Calculated properties

1. orthorhombic Mn₃OF₅ (space group #65): r2SCAN magnetic moment per atom 0.0 μB/atom
2. TbCr6Ge6 (space group Amm2): r2SCAN (remark: 4f moments left out) magnetic moment per atom 0.0 μB/atom
3. tetragonal ZrAgZn (space group #107): r2SCAN (remark: the magnetic order is undecided) magnetic moment per atom 0.0 μB/atom
4. tetragonal FeAl₂O₄ (space group #141): r2SCAN+U magnetic moment per atom 0.0 μB/atom